First-principles data

compound  symmetry  case  theory  remark  result
Ni2GeO4  Fd-3m  -  PBEsol+DMFT  -  largest lasting moment of a d shell in the paramagnet 1.874 μB; largest instantaneous moment of a d shell 1.907 μB
NaBeAs  P63/mmc  ε_biax = +2% in the (10-10) plane, all other strains zero  DFT-LDA  -  calculated band gap 1.14 eV
LaAlRu2O6  R3  -  HSE06 hybrid DFT  doubtful: it includes the strain energy of another functional's geometry  energy of formation -2.09 eV/atom
Sc5Ga3N8  Cmmm  -  DFT (PBEsol)  -  volume 10.6 Å³/atom